Calculated properties

RhRuZrSc (P4mm) | PBEsol | lowest optical phonon at the zone centre (negative if imaginary) 123.6 cm⁻¹ | resistivity from phonons at 300 K (in the basal plane) 10.37 μΩ cm | resistivity from phonons at 300 K (along c) 15.70 μΩ cm | electron-phonon coupling constant λ 0.145 | electrons' mean free path at 300 K 24.21 nm
Zn3La2Ba (P4/mmm) | PBEsol | lowest optical phonon at the zone centre (negative if imaginary) 55.57 cm⁻¹
CrSrF6 (P312) | PBEsol+U | lowest optical phonon at the zone centre (negative if imaginary) 28.22 cm⁻¹
B2AsN (P-4m2), +1% isotropic strain within the (001) plane | r2SCAN | lowest optical phonon at the zone centre (negative if imaginary) 320.2 cm⁻¹
Ni2Pd2V (C2/m) | HSE06 | lowest optical phonon at the zone centre (negative if imaginary) 154.1 cm⁻¹
SnGe5Si2 (Cmm2), +4.5% isotropic strain within the (001) plane | PET-OMat-S (machine-learned potential) | lowest optical phonon at the zone centre (negative if imaginary) 69.20 cm⁻¹
SrLiAs (P4/nmm) | PET-MAD-S 1.6 (machine-learned potential) | lowest optical phonon at the zone centre (negative if imaginary) 90.02 cm⁻¹
Sn4SrSe5 (Immm), [010] axis strained by -3%, remaining dimensions unchanged | PBEsol | lowest optical phonon at the zone centre (negative if imaginary) 41.01 cm⁻¹
TaMoSi3C5 (R3m) | PBEsol | lowest optical phonon at the zone centre (negative if imaginary) 62.58 cm⁻¹
In2GaAl3P6 (P3m1) | r2SCAN | lowest optical phonon at the zone centre (negative if imaginary) 43.54 cm⁻¹ | mean lattice thermal conductivity at 300 K 35.19 W/(m K) | lattice thermal conductivity across the c axis at 300 K 44.49 W/(m K) | mean lattice thermal conductivity at 300 K with a single isotope of each element 35.56 W/(m K)
Hf3Te2 (I4/mmm), +4.5% uniaxial strain along [100] | rVV10 | lowest optical phonon at the zone centre (negative if imaginary) 55.72 cm⁻¹
ZrNbV2Ge2 (P4mm) | HSE06 | lowest optical phonon at the zone centre (negative if imaginary) 107.4 cm⁻¹
Cu3VS3Te (R3m) | LDA+U | lowest optical phonon at the zone centre (negative if imaginary) 78.98 cm⁻¹ | mean electronic relative permittivity 7.807 | long-wavelength refractive index (mean over directions) 2.794
wurtzite CdS (P63mc), -0.75% uniaxial strain along [1-100] | PBEsol | lowest optical phonon at the zone centre (negative if imaginary) 41.36 cm⁻¹
InWO4 (P21/c), under uniaxial strain of -2.4% in the [100] direction | PBEsol | lowest optical phonon at the zone centre (negative if imaginary) 82.43 cm⁻¹
Ga3AlAs2Bi2 (Pmm2) | PET-OMat-S (machine-learned potential) (remark: metallic, and in good metals electrons carry most of the heat; the lattice part leaves out scattering by electrons, so may be too high) | lowest optical phonon at the zone centre (negative if imaginary) 35.71 cm⁻¹ | mean lattice thermal conductivity at 300 K 8.175 W/(m K) | mean lattice thermal conductivity at 300 K with a single isotope of each element 8.220 W/(m K)